When a thin (010)-oriented layer of CuInS2 (ca. 8 Å thick, in the ordered crystal's own setting) is calculated with HISS, the electron affinity is 3.98 eV.

When the (010) surface of Sr2ZrSnO6 (space group P21/c) (8.7 Å film) is calculated with SG4, the electron affinity is 3.03 eV.

When a (100) slab of Cs3TaO4 (space group I-42m) (6.1 Å thick layer) is calculated with PBEsol, the electron affinity is 0.92 eV.

When a (010) slab of CsTlF2 (space group C2/m) (8.3 Å thick layer) is calculated with PBEsol, the electron affinity is 1.33 eV.